Simulation summary

(111) cleavage through a layer of substitutional Ca on Ir sites in Ir in Fm-3m, cubic (3.91 Ca atoms/nm² (1 per 4 primitive surface cells), charge-neutral supercell, cleaved between atomic layers 2.22 Å apart) was studied in r2SCAN+rVV10 on r2SCAN geometries (remark: not checked against measurements), where its change in the work of rigid separation from the pure host value, per calcium atom equals -0.67 eV, its σ_max of the rigid traction–separation curve (estimated at the r²SCAN peak position) equals 39.4 GPa and its estimated change in peak cohesive stress (σ_max − σ_max,pure)/σ_max,pure at the r2SCAN peak-traction opening equals -12.6 %.